DFT results

Task: estimate the DFT (PBEsol) result for tetragonal Ag1 Cd2 In1 S4 (#121).
Answer: m_e* 0.09 m_0

Q: What does DFT (PBEsol) give for hexagonal molybdenum phosphide (MoP) (#194) ((0001) in-plane biaxial strain of +1%)?
A: The mean density of states in a window of roughly ±0.2 eV centred on E_F is 0.415 states/eV per atom, the mean Fermi velocity ⟨v_F⟩ is 6.024 10⁵ m/s, the E_strained − E_unstrained is 2.826 meV atom⁻¹ and the average in-plane stress (σ_xx + σ_yy)/2 (tensile > 0) is 3.388 GPa.

Q: What does PET-OMAD-S (machine-learned potential) give for tetragonal Nb8 Pb1 (#139)?
A: The average volume per atom is 18.3 A^3/atom.

Task: estimate the DFT (r2SCAN) result for tetragonal Bi1 Cu1 S2 (#122) (remark: doubtful).
Answer: lattice parameter c 11.29 Å